First-principles data

r2SCAN gives diffusion of interstitial N in Ti5Si3 in P63/mcm (at the highest-energy transition state for diffusion along [001], N coordinated by 3 Ti) a lower vibrational energy ħω of N perpendicular to the migration path (host atoms fixed) of 72 meV and a ħω of N (stiffer of two modes perpendicular to the path, fixed host) of 72 meV.
r2SCAN gives nitrogen trapped by the aluminum vacancy in AlNi3 in Pm-3m (N-Ni coordination number 5, one Ni leaves its site to form the antisite Ni_Al) (remark: run without spin, though r2SCAN would give the crystal moments) a lowest of the three local vibrational mode energies of N (host atoms fixed) of 60 meV, a ħω_2 of N in the frozen host (ω_1 ≤ ω_2 ≤ ω_3) of 85 meV and a highest N vibrational frequency ħω in the rigid-lattice approximation of 85 meV.